Computed values

optB88-vdW//rev-vdW-DF2 gives the reaction ScHCp2* + H* → ScCp2* + H2* on Al/Sc-terminated Al3Sc(111) (remark: the same calculation in rev-vdW-DF2 missed its lab check; only an estimate, as no saddle converged) an activation barrier from the separately adsorbed reactants of 1.21 eV.
RPBE//rev-vdW-DF2 predicts that an adlayer of CH3C on Si-terminated PtSi(011) (axes b < a < c) (cell cross-section 1.58 nm^2) (remark: not checked against measurements; the surface itself rearranges; at best metastable in rev-vdW-DF2; lies above a mixture of thinner and denser layers in rev-vdW-DF2; may be far too high, as forms that rebuild the surface were set aside) has a mean formation energy per adsorbate (6.3 per nm², against CH4(g) and H2(g)) of 3.18 eV.
r²SCAN predicts that the Ru(10-10)/O/Ru(10-10) sandwich (hcp Ru, 15.6 O atoms per nm²) (listed in order from bottom to top, close-packed rows aligned in plane) (remark: an idealized interface) has a net Bader charge per area of the O of -14.8 e/nm².
HSE predicts that Sb at the Si position in sinoite (Si2N2O) (charge 0, spin 1/2, about C1 symmetry, nucleus: Si with 1 O at 1.64 Å and 3 N at 1.71 to 1.73 Å, 3.09 Å from the atom with the most spin) (remark: the isotropic part lacks core polarization) has a principal ²⁹Si hyperfine value (smallest in size) of 8.26 MHz, a principal ²⁹Si hyperfine value (middle in size) of 10.8 MHz and a principal ²⁹Si hyperfine value (largest in size) of 11.2 MHz.
transition-state theory on r2SCAN+rVV10 gives the reaction SiH4 → SiH3* + H* on clean (100) surface of Si0.5Ge0.5 with p(2×2) ordering of buckled dimers (supercell area 1.22 nm², p_gas = 10 Pa) (remark: this method missed its lab check on sticking probabilities; a lower path may exist; one random arrangement of the alloy) a log10 of the net rate per site in s⁻¹, ignoring competing reactions (150 °C) of 1.6, a log10 of the net rate per site in s⁻¹, ignoring competing reactions (250 °C) of 1.6, a log10 of the net rate per site in s⁻¹, ignoring competing reactions (350 °C) of 1.6 and a log10 of the net rate per site in s⁻¹, ignoring competing reactions (450 °C) of 1.6.
r²SCAN gives an O vacancy (charge +1; the missing O was bonded to 2 In and 1 Ga; nearest metals In at 2.0 Å, In at 3.0 Å, Ga at 3.1 Å, Ga at 3.2 Å and Ga at 3.3 Å) in amorphous In-Ga mixed oxide with a molar In-to-Ga ratio of 1:1 (remark: not checked against measurements; a learned potential made the glass; this form is never the stable one in HSE06) a standard deviation of the whole ESR pattern from In, Ga and H hyperfine splittings of 749.6 mT, a standard deviation of the whole ESR pattern from In, Ga and H hyperfine splittings (without the nucleus that adds most) of 20.2 mT and a participation ratio of the spin (as a share of a cell of about 180 atoms) of 0.020.
r2SCAN on HSE06 geometries predicts that the O–O complex (O_C–O_C) in 4H-SiC (4H polytype, charge +1, spin 1/2, on the hexagonal site of C and the hexagonal site of C, about C1 symmetry, nucleus: C with 4 Si at 1.87 to 1.89 Å, 1.87 Å from the atom with the most spin) (remark: this charge is never the stable one; in a test radical the isotropic part was over 25% off the all-electron value) has an isotropic ¹³C hyperfine coupling a of 41.4 MHz and an axial ¹³C hyperfine coupling b (A∥ = a + 2b) of 5.72 MHz.
B2GP-PLYP-D3(BJ)//ωB97X-D3(BJ) predicts that the gas-phase dissociative electron attachment e⁻ + NiCl2(cod) → NiCl(cod) + Cl⁻ (cod: 1,5-cyclooctadiene) (remark: not checked against measurements) has a thermochemical threshold energy at 0 K of -1.46 eV.
RPBE//rev-vdW-DF2 gives an adlayer of atomic Zn on Mo(110) (1.12 nm² cell) (remark: not checked against measurements; lies above a mixture of thinner and denser layers in rev-vdW-DF2) a mean adsorption energy per adsorbate (negative if bound) (2.7 per nm²) of -1.18 eV, a mean adsorption energy per adsorbate (negative if bound) (5.3 per nm²) of -1.26 eV, a mean adsorption energy per adsorbate (negative if bound) (8.0 per nm²) of -1.31 eV and a mean adsorption energy per adsorbate (negative if bound) (10.7 per nm²) of -1.35 eV.
GGA-PBEsol gives 2-atom Au cluster on α-SiO2(101) (cristobalite) with a surface F density of 4.9 nm⁻² (lowest-energy structure found, unreacted with the surface) (remark: the same calculation in r2SCAN+rVV10 missed its lab check) a binding energy per atom against isolated adatoms (positive if bound) of 1.39 eV, an energy to detach one atom as an isolated adatom of 2.77 eV, an energy per atom relative to the bulk metal of 2.24 eV and a binding energy per atom against free atoms (positive if bound) of 1.50 eV.
ωB97M-V//ωB97X-D3(BJ) predicts that the gas-phase dissociative electron attachment e⁻ + triaz → (CH3)2CHNN⁻ (as loosely held pieces) + NiPr (parent molecule: the neutral radical of the 1,3-diisopropyltriazenido ligand) (remark: not checked against measurements) has a thermochemical threshold energy at 0 K of 1.04 eV.
ωB97M-V/SMD//B3LYP-D4 with no outer waters predicts that [Zn(C2H3N3)(H2O)5]²⁺ in aqueous solution (octahedral, singlet, ligand bound by 1 ring N, protonated at ring N; ligand, in any protonation state: 1,2,3-triazole) has a Wiberg bond order from Zn to the ligand's ring N of 0.16, a lowest Wiberg bond order from Zn to water of 0.10 and a highest Wiberg bond order from Zn to water of 0.11.
r2SCAN+rVV10 gives boron-doped wurtzite GaN (16.7% of cation sites) ((0001) layer, +1% biaxial strain, one quasi-random Ga40B8N48 structure, lowest polarization-inversion path found with no constraint on the path, 48 formula units) a volume per cation site (at the transition state) of 21.16 Å³, a c/a ratio (at the transition state) of 1.639 and a calculated band gap (at the transition state) of 2.63 eV.
one-shot HSE06 on r2SCAN+rVV10 orbitals and geometries predicts that a substrate-free Hf0.5Zr0.5O2 film with a thickness of 8 cation layers, cut parallel to the (011) plane of the polar Pca21 crystal (c as the polar axis, Hf layers alternating with Zr layers, 37 Å² surface cell with 3 H2O added to each side and 1 H⁺ removed from the positive side and placed on the negative side) (remark: not checked against measurements; sensitive to the arrangement of H; the k-mesh can miss a band edge) has an electron affinity (from the bulk band edge, polarization's positive face) of 1.49 eV and an electron affinity (from the bulk band edge, polarization's negative face) of 0.65 eV.
B3LYP-D4/C-PCM predicts that Si–N bond cleavage by aqueous OH⁻ in the silicon nitride cluster model Si(NH2)3-NHSiF3 (3 additional explicit H₂O, etchant at 1 mol L⁻¹, associative reaction path) (remark: this method missed its lab check; ωB97M-V's Si-N barriers are far below those from measured etch rates) has a Gibbs energy rise at 25 °C (between the two points that set ωB97M-V's barrier) of 74.7 kJ/mol.
LDA gives yttrium-doped wurtzite GaN (33.3% of cation sites) ((0001) thin film under -2% biaxial strain, one quasirandom Ga32Y16N48 supercell) (remark: the same calculation in r2SCAN+rVV10 missed its lab check) an optical permittivity perpendicular to c of 6.44 and an optical permittivity along c of 6.53.
ωB97M(2)//PBE0-D3(BJ) predicts that the gas-phase reaction Hf(OiPr)4 + HF → HfF(OiPr)3 + iPrOH (remark: not checked against measurements; the saddle lies below the separated products; the reactants first form a complex; the barrier from the reactants' complex may be much higher) has an activation enthalpy at 298 K (one step, from separated reactants) of -43.2 kJ/mol.
scalar-relativistic r2SCAN gives the isolated neutral Ta–Ir diatomic system (lowest state found, E_int/Vnn, with Vnn the nuclear repulsion energy) (remark: not checked against measurements; lacks spin-orbit coupling, which matters here) a screening function (1.1 Å apart) of 0.00224, a screening function (1.2 Å apart) of 0.00146, a screening function (1.3 Å apart) of 0.000922, a screening function (1.4 Å apart) of 0.000552, a screening function (1.5 Å apart) of 0.000299 and a screening function (1.6 Å apart) of 0.000127.
ωB97M-V//ωB97X-D3(BJ) gives the reaction IrH(PF3)4(g) → Ir(PF3)4(g) + H(g) (remark: not checked against measurements) a bond dissociation energy at 0 K of 3.64 eV.
harmonic transition-state theory on RPBE//rev-vdW-DF2 predicts that the reaction HCl* → Cl* + H* on Si-terminated tetragonal MoSi2(112) precovered with 9.7 N per nm² (1.24 nm² cell) (remark: the surface itself rearranges; the layer rearranges into a lower form than its reference; the layer has a lower arrangement that the search missed; the barrier may be too high, as the path starts above the reactants' lowest state; may include a further rebuilding of the surface) has a log10 of the backward rate constant in s⁻¹ (300 °C, per site at unit coverages) of -8.2.
PBEsol ΔSCF on r2SCAN+rVV10 geometries gives a Si atom (bonded to 3 H and N, and to O of the surface) of intact adsorbed trisilylamine on bare amorphous InGaZnO4 (coverage 0.86 per nm²) (remark: its lab check passed, but had no case like this; one small patch, and a learned potential made the glass; at best metastable, as a reacted form is lower) a core-level Si 2p3/2 binding energy (from the vacuum level of the adsorbate-free surface, calibrated to one measured line) of 106.61 eV.
r2SCAN+rVV10 predicts that a Mo atom (bonded to 2 O and 2 Cl, and to 3 Co and 2 Si of the surface) of intact adsorbed MoO2Cl2 on adsorbate-free CoSi2(111) cut to expose an intact Si-Co-Si sandwich layer (surface coverage 0.91 nm⁻²) (remark: partly dissociated, with a bond stretched by over 18%) has a longest bond length Mo-Si (to the surface) of 2.57 Å and a height above the adsorbate-free surface's top heavy atom of 1.0 Å.
rev-vdW-DF2 gives a pseudomorphic Zn film on Mg(0001) (remark: the same calculation in r2SCAN+rVV10 missed its lab check on wetting) an energy per atom to add monolayer 1 from the unstrained bulk metal (negative if it wets) of 0.25 eV, an energy per atom to add monolayer 2 from the unstrained bulk metal of 0.12 eV, an energy per atom to add monolayer 3 from the unstrained bulk metal of 0.11 eV, a change in surface energy from the first monolayer, against the bulk metal of 0.46 J/m², a binding energy per atom of the first monolayer against free atoms (positive if bound) of 0.85 eV and an energy per atom to bury the first monolayer under the substrate's top layer of -0.25 eV.
HSE06 on r2SCAN+rVV10 geometries predicts that antipolar orthorhombic Pbca ZrO2 with a titanium cation fraction of 6.25% (film constrained in plane to the (111) net of the polar phase, biaxially strained by -3%, own lowest-energy orientation, alloy modeled by one Zr30Ti2O64 SQS) (remark: not checked against measurements) has a highest filled level relative to the polar Pca21 film's (aligned at the anions) of -0.10 eV and a lowest empty level relative to the polar Pca21 film's (aligned at the anions) of -0.10 eV.
r2SCAN+rVV10 gives the reaction MoCl5 → MoCl4* + Cl* at a full inhibitor layer of benzaldehyde (bound by benzaldehyde → C7H5O* + ½ H2; 2.0 per nm²), less one molecule per cell, on clean tungsten (110) surface (simulation cell cross-section 1.48 nm²) a reacting Mo-Cl distance at the transition state of 3.01 Å, a reacting Mo-W distance at the transition state of 3.05 Å and a reacting Cl-W distance at the transition state of 2.43 Å.
one-shot HSE06 on r2SCAN+rVV10 orbitals and geometries predicts that a substrate-free ZrO2 film with a thickness of 6 cation layers, cut parallel to the (001) plane of the polar Pca21 crystal (polar axis c, with 1 × (O²⁻ added on the positive face and O²⁻ taken off on the negative face) per 27 Å² cell, faces named by its polarization as cut) (remark: not checked against measurements; the film left that phase as it relaxed, and what it became depends on the search) has an excess energy per surface area (mean of both faces, relative to the crystal) of 1.463 J/m² and an energy relative to the bulk monoclinic (P21/c) phase of 468.6 meV per cation.
r2SCAN+rVV10 predicts that the reaction Hf(NEtMe)4 → C12H31HfN4* + H* (by C-H scission; Hf(NEtMe)4 = tetrakis(ethylmethylamido)hafnium) at a full inhibitor layer of 3-hexyne (bound by hexyne → C6H9* + ½ H2; 2.7 per nm²) on bare Cu(111) (1.48 nm² cell) (remark: not checked against measurements; a product has no bond to the surface, and might desorb; the inhibitors move aside, over an unknown barrier) has a reaction energy (from the separated reactants to the adsorbed products) of 0.60 eV.
transition-state theory on rev-vdW-DF2//r2SCAN+rVV10 (no better than guessing on published processes) gives the initial uptake of tetrakis(dimethylamido)hafnium after the inhibitor (dimethylamino)trimethylsilane (100 Pa; a layer with a one-molecule gap in each cell wherever it stays) on bare Co(0001) versus amorphous HfO2 with 6.7 OH per nm² (precursor at 10 Pa) (remark: this method missed its lab check on sticking probabilities; first steps on ideal surfaces, not a film's selectivity; one patch of a glass that a learned potential made; the limits are for a further step that takes 1 s or no time; this approach missed its lab check on selectivity; uptake on Co(0001) may be too high; uptake on HfO2 is rough) a lower limit of log10 of the uptake rate on Co(0001) over that on HfO2 (150 °C) of -2.1 and a upper limit of log10 of the uptake rate on Co(0001) over that on HfO2 (150 °C) of 3.1.
LAK on r2SCAN geometries gives 3C-SiC (F-43m) with Bi on 3.7% of the Si sites (1.8×10²¹ cm⁻³) (periodic array of neutral dopants, at the undoped r2SCAN lattice, no spin-orbit coupling) (remark: not checked against measurements) a mean energy of the Bi s level in the conduction band (above the valence band edge) of 3.82 eV, a bottom of the Bi s level in the conduction band (above the valence band edge) of 3.34 eV, a top of the Bi s level in the conduction band (above the valence band edge) of 4.27 eV, a filling of the Bi s level in the conduction band of 0.0 % and a share on Bi of the Bi s level in the conduction band of 32 %.
r²SCAN gives an O atom (neighbours In at 2.12 Å (which has 4 O), In at 2.16 Å (5 O), In at 2.19 Å (5 O), In at 2.55 Å (5 O); 2.62 Å from the defect) at interstitial H (charge -1; as H on metal; nearest metals In at 1.8 Å, In at 2.0 Å, In at 2.8 Å, In at 3.2 Å and In at 3.3 Å) in amorphous In2O3 (remark: not checked against measurements; a learned potential made the glass; usually not the lowest form at this charge; without the cell's charged background, about 0.2 eV higher per unit of positive charge; with the core hole its sign may differ) an initial-state O 1s binding-energy shift (relative to its element's mean in the defect-free film) of -0.11 eV and an initial-state O 1s binding-energy shift (relative to the same atom without the defect) of -0.56 eV.
HSE06 on r2SCAN+rVV10 geometries predicts that B1-phase AlN with Zn occupying 6.25% and W occupying 2.08% of cation sites (zero stress, one Al44Zn3WN48 special quasirandom structure (SQS)) (remark: this method missed its lab check) has a calculated band gap (counting any defect levels) of 2.30 eV.
r2SCAN+rVV10 gives a surface O atom (bonded to H and Al, and to Sn of the adsorbate; donating an H bond to O; 0.7 Å above the adsorbate-free surface's top heavy atom) beside intact adsorbed SnF4 on hydroxylated α-Al2O3 (0001) facet with bridge-bonded OH at a surface concentration of 15.3/nm² (surface coverage 0.73 nm⁻²) (remark: at best metastable, as a reacted form is lower; a bond of the surface opens) a bond length O-H of 0.97 Å, a bond length O-Al of 1.92 Å, a bond length O-Sn (to the adsorbate) of 2.15 Å and a hydrogen-bond length from H to its acceptor (donated to O) of 2.27 Å.